PBEsol + Boltzmann transport with a constant mean free path run on HfRuGe (space group P-62m), r2SCAN structure (remark: not checked against measurements) finished: Δρ⊥/ρ0 (orbital, averaged over three axes, Bλ = 100 T·nm) = 1.4 %, Δρ⊥/ρ0 (orbital, averaged over three axes, Bλ = 1000 T·nm) = 55 %, orbital contribution to the longitudinal magnetoresistance at Bλ = 100 T nm, averaged over x, y and z = 0.56 %, orbital contribution to the longitudinal magnetoresistance at Bλ = 1000 T nm, averaged over x, y and z = 12 %
LAK + Boltzmann transport with a constant mean free path run on ThCr2Si2-type SrPd2Sb2 (space group I4/mmm), r2SCAN structure (remark: not checked against measurements) finished: Δρ⊥/ρ0 (orbital, averaged over three axes, Bλ = 100 T·nm) = 0.71 %, Δρ⊥/ρ0 (orbital, averaged over three axes, Bλ = 1000 T·nm) = 23 %, orbital contribution to the longitudinal magnetoresistance at Bλ = 100 T nm, averaged over x, y and z = 0.22 %, orbital contribution to the longitudinal magnetoresistance at Bλ = 1000 T nm, averaged over x, y and z = 8.5 %
r²SCAN + Boltzmann transport with a constant mean free path run on LaAu2Si2 (space group I4/mmm), r2SCAN structure (remark: not checked against measurements) finished: Δρ⊥/ρ0 (orbital, averaged over three axes, Bλ = 100 T·nm) = 0.55 %, Δρ⊥/ρ0 (orbital, averaged over three axes, Bλ = 1000 T·nm) = 23 %, orbital contribution to the longitudinal magnetoresistance at Bλ = 100 T nm, averaged over x, y and z = 0.46 %, orbital contribution to the longitudinal magnetoresistance at Bλ = 1000 T nm, averaged over x, y and z = 21 %
r²SCAN + spin-orbit coupling + Boltzmann transport with a constant mean free path run on La2PI2 (space group P-3m1), r2SCAN structure (remark: not checked against measurements; without dispersion, so weakly bound layers or chains may lie too far apart) finished: Δρ⊥/ρ0 (orbital, averaged over three axes, Bλ = 100 T·nm) = 0.52 %, Δρ⊥/ρ0 (orbital, averaged over three axes, Bλ = 1000 T·nm) = 34 %, orbital contribution to the longitudinal magnetoresistance at Bλ = 100 T nm, averaged over x, y and z = 0.20 %, orbital contribution to the longitudinal magnetoresistance at Bλ = 1000 T nm, averaged over x, y and z = 14 %